{"formula": "Al2O3 on As-terminated GaAs(001)", "case": "As atom (bonded to 2 Ga at 2.39 to 2.48 Å and 1 Al at 2.56 Å; 4.8 Å from the defect's centre; 0.7 Å into the GaAs from the interface) at an As dangling bond (backed by two Ga and one Al) (charge -1; 0.7 Å into the GaAs from the interface) in a stack", "xc": "HSE06", "remark": "one small model of the interface", "ground-state As partial charge from intrinsic atomic orbitals [e]": -0.33}